Task: estimate the RPBE result for InGa2As3 in P3m1.
Answer: calculated electronic gap between occupied and empty levels 0.000 eV

Task: estimate the PET-OMat-S (machine-learned potential) result for Fe2PtNi in Pmmm.
Answer: volume 12.7 Å³ per atom

Task: estimate the PBE result for the (110) surface of Ag in Fm-3m (11.7 Å film).
Answer: average nearest-neighbour interatomic distance 2.882 Å, film thickness measured between the outermost atomic centers 10.12 Å and shortest interatomic distance d_min 2.868 Å

Q: What does PBEsol+D3 give for the (100) face of SrCdGeTe4 in P-42m (slab thickness = 21.0 Å) (remark: doubtful: it includes the strain energy of another functional's geometry)?
A: The E_surf is 0.40 J/m2.

Task: estimate the PBE result for the (001) face of wolframite-type ScTaO4 (slab thickness = 7.7 Å).
Answer: E_surf 1.33 J/m2

Q: What does WC give for a (001)-cut slab of PdAu (parent-cubic {111} orientation, with a thickness of about 12 Å) (remark: doubtful)?
A: The density of states within about 0.2 eV of the Fermi energy is 0.798 states/eV per atom.

Task: estimate the rVV10 result for the (001) face of rock salt ScC in Fm-3m (slab thickness = 9.3 Å).
Answer: density of states within about 0.2 eV of the Fermi energy 0.846 states/eV per atom

Task: estimate the PBE result for Hf6W6BiSb3 in R3.
Answer: density of states within about 0.4 eV of the Fermi energy 0.577 states/eV per atom and formation energy referenced to the R32 phases of Hf3W3Sb2 and Hf3W3Bi2 0.648 meV per atom

Q: What does PBEsol give for the (0001) face of hcp Cu in P63/mmc (slab thickness = 4.2 Å) (remark: doubtful)?
A: The density of states within about 0.2 eV of the Fermi energy is 0.355 states/eV per atom.

Task: estimate the PBE result for ordered Sn0.5Ge1.5HfN4 in Pm.
Answer: volume 14.8 Å³ per atom

Task: estimate the r2SCAN result for the (010) face of TiW in Cmmm (slab thickness = 4.5 Å).
Answer: workfunction 4.68 eV

Q: What does PBE+D3 give for the (11-20) surface of Zn2SSe in P3m1 (5.8 Å film)?
A: The VBM depth below vacuum is 6.03 eV.

Q: What does WC give for the (111) face of SrH2 in Fm-3m (slab thickness = 6.8 Å)?
A: The calculated bandgap is 2.00 eV.

Task: estimate the PBE result for the (010) face of NbAs2 in C2/m (slab thickness = 6.8 Å).
Answer: average nearest-neighbour interatomic distance 2.570 Å, film thickness measured between the outermost atomic centers 5.206 Å and shortest interatomic distance d_min 2.498 Å

Task: estimate the r2SCAN result for SrPbHfTiO6 in I-4.
Answer: heat of formation -3.09 eV per atom

Task: estimate the PBE result for YMn6Sn5Ge in P-6m2.
Answer: mass per unit volume 8.014 g/cm^3, average nearest-neighbour interatomic distance 2.715 Å, a 5.424 Å, unit cell dimension c 8.820 Å, mean nearest-neighbour (NN) distance of tin for a coordination number of 6 2.757 Å and mean nearest-neighbour (NN) distance of germanium for a coordination number of 6 2.649 Å

Task: estimate the optB88-vdW result for Au4In4SnSb3 in Amm2.
Answer: density of states within about 0.4 eV of the Fermi energy 0.400 states/eV per atom

Task: estimate the PBEsol result for the (11-20) face of ordered Sc0.75Al0.25N in R-3m (slab thickness = 6.2 Å).
Answer: E_surf 2.64 J/m2

Task: estimate the HSE06@PBE result for wurtzite GaN in P63mc.
Answer: calculated bandgap 2.92 eV
When GaN (P63mc) is measured, the band gap is 3.44 eV (2H, direct).

Q: What does PBE give for the (100) face of Ge5Si in Imm2 (H-passivated thin film, t = 4.0 Å)?
A: The electron affinity χ is 3.11 eV.

Task: estimate the PBE+D3(BJ) result for a neutral copper interstitial (Cu(i)) in ordered MoSe1.5Te0.5 in P3m1 (24-site supercell).
Answer: maximum change in position of a host atom 0.119 Å

Q: What does PBEsol give for the (110) face of LaPtGe in I41md (slab thickness = 6.0 Å)?
A: The average nearest-neighbour interatomic distance is 2.612 Å, the film thickness measured between the outermost atomic centers is 4.458 Å and the shortest interatomic distance d_min is 2.427 Å.

Q: What does MACE-MPA-0+D3(BJ) (machine-learned potential) give for ZnSc2O4 in Fd-3m?
A: The bulk modulus K is 169 GPa.

Q: What does PBE give for CaRh2O4 in Fd-3m?
A: The ε(0) is 11.3.

Task: estimate the rev-vdW-DF2 result for a two-dimensional crystal of NbWS2Se2 in Cm (N = 2 layers) (remark: doubtful).
Answer: workfunction 6.02 eV

Q: What does r2SCAN give for BiVO4 in P4/nbm?
A: The c33 is 232.4 GPa, the c44 is 54.75 GPa, the ν_VRH is 0.342, the longitudinal sound velocity vl (polycrystalline) is 5.315 km s⁻¹, the aggregate shear-wave velocity VS is 2.608 km s⁻¹ and the Debye temperature from elastic constants is 374.7 K.

Q: What does PBEsol give for the (11-20) face of Cu2SeBr in R3m (slab thickness = 3.9 Å)?
A: The average nearest-neighbour interatomic distance is 2.286 Å, the film thickness measured between the outermost atomic centers is 2.306 Å and the shortest interatomic distance d_min is 2.259 Å.

Task: estimate the LDA result for a two-dimensional crystal of alpha-MgCl2 (1 layer thick).
Answer: calculated minimum direct band gap 5.896 eV
As measured, bulk MgCl2 (R-3m) has a band gap of 9.2 eV.

Q: What does PBE give for a neutral selenium vacancy defect (Vac(Se)) (site 3 of 6) in Cd3HgZn2Se6 in P3m1 (36-atom cell, μi = μi(pure element)) (remark: doubtful)?
A: The formation energy E_f is 1.67 eV.

Q: What does LDA give for the (11-20) face of GeSi2 in P3m1 (H-passivated thin film, t = 5.9 Å)?
A: The VBM depth below vacuum is 4.62 eV.

Q: What does HSE06 give for the (10-10) face of PbSn2SSe2 in P-3m1 (slab thickness = 7.3 Å)?
A: The electron affinity χ is 4.27 eV.

Q: What does r2SCAN+rVV10 give for Ge3N2O3 in Cmcm?
A: The heat of formation is -0.97 eV per atom.